[r²SCAN] Ca2ScNbO6 (#12): number of electrons in occupied 3d states per Sc atom = 1.2, scandium 3d band centre (filled states only, valence band top at zero) = -2.37 eV, number of electrons in occupied 4d states per Nb atom = 2.5, niobium 4d band centre (filled states only, valence band top at zero) = -3.40 eV, number of electrons in occupied 2p states per O atom = 5.1, oxygen 2p band centre (filled states only, valence band top at zero) = -1.75 eV
[r²SCAN] KO4H4F (#61): number of electrons in occupied 2p states per F atom = 5.7, fluorine 2p band centre (filled states only, valence band top at zero) = -2.37 eV
[r²SCAN] YAgSnS3 (#62): number of electrons in occupied 4d states per Ag atom = 9.8, silver 4d band centre (filled states only, valence band top at zero) = -3.85 eV, number of electrons in occupied 4d states per Y atom = 1.7, number of electrons in occupied 5s states per Sn atom = 1.7, tin 5s band centre (filled states only, valence band top at zero) = -5.92 eV, number of electrons in occupied 5p states per Sn atom = 1.9
[r²SCAN] Y12Co6In (#204): number of electrons in occupied 4d states per Y atom = 2.1, mean energy of the filled yttrium 4d states measured from the Fermi level = -1.43 eV, number of electrons in occupied 3d states per Co atom = 7.9, mean energy of the filled cobalt 3d states measured from the Fermi level = -1.80 eV, number of electrons in occupied 5s states per In atom = 1.2, mean energy of the filled indium 5s states measured from the Fermi level = -5.46 eV